{"compound": "clean W(110) surface", "system": "reaction [C6H5O]* + Hf(NMe2)4 → NMe2* + [C6H5O]Hf(NMe2)3* (Hf(NMe2)4 = tetrakis(dimethylamido)hafnium) at a full inhibitor layer of phenol (bound by phenol → C6H5O* + ½ H2; 2.7 per nm²), 1.48 nm² of surface per supercell", "method": "r2SCAN+rVV10", "remark": "an unconfirmed saddle", "reacting Hf···O separation at the transition state [Å]": 2.17, "reacting Hf···N separation at the transition state [Å]": 2.83, "reacting N···W separation at the transition state [Å]": 2.49}
{"compound": "amorphous SiO2 with 4.1 OH per nm²", "system": "reaction [C6H5O]* + HfCl4 → Cl* + [C6H5O]HfCl3 at a full inhibitor layer of phenol (bound by phenol + OH* → C6H5O* + H2O; 4.1 per nm²), less one molecule per cell,, 1.45 nm² cell", "method": "r2SCAN+rVV10", "remark": "an unconfirmed saddle; one patch of a glass that a learned potential made; the slab has a lower form", "reacting Hf···O separation at the transition state [Å]": 2.06, "reacting Cl···Si separation at the transition state [Å]": 2.19, "reacting Hf···Cl separation at the transition state [Å]": 2.66, "reacting O···Si separation at the transition state [Å]": 2.13}